Simulation summary

Task: estimate the MACE-MPA-0 (machine-learned potential) result for a neutral V_Te center (site 2 of 6) in Zn3HgCd2Te6 (space group Pm, no. 6) (vs. pure elements, 24 atoms/cell).
Answer: formation energy 2.60 eV

Q: What does GGA-PBEsol give for MoSi2-type AlAu2 (100) (d_slab = 11.7 Å)?
A: The density of states within about 0.2 eV of the Fermi level is 0.270 states/eV per atom.

Task: estimate the LDA result for Bi2Te2Se (100) (space group P2_1/m, no. 11) (d_slab = 12.3 Å).
Answer: electron affinity 4.89 eV

Q: What does GGA-PBEsol give for an As_Se center in Na2CsSbSe4 (space group I-42m, no. 121) (site fraction 1/16)?
A: The calculated gap between filled and empty levels is 0.225 eV.

Q: What does optPBE-vdW give for a neutral B_i center in AlNi7 (space group Fm-3m, no. 225) (32 atoms per supercell) (remark: doubtful)?
A: The net spin moment of the cell is 7.499 μB.

Q: What does PET-OMAD-S (machine-learned potential) give for Sr3CaN2H2 (space group R-3m)?
A: The shear modulus (Hill average) is 32.93 GPa, the Young's modulus (Hill average) is 79.61 GPa, the highest zone-centre vibration of the computed cell is 790.3 cm⁻¹, the energy of mixing from Sr2NH and Ca2NH in the Fd-3m structure is 13.50 meV/atom, the Poisson's ratio (Hill average) is 0.209 and the longitudinal speed of sound in a polycrystal is 4.857 km/s.

Task: estimate the SOGGA result for Ga2Ba3Si4 (110) (space group C2/m, no. 12) (d_slab = 7.9 Å).
Answer: density of states within about 0.2 eV of the Fermi level 0.451 states/eV per atom

Q: What does r²SCAN give for ScY2N3 (11-20) (space group P-3m1, no. 164) (d_slab = 6.7 Å)?
A: The calculated smallest direct gap is 1.428 eV.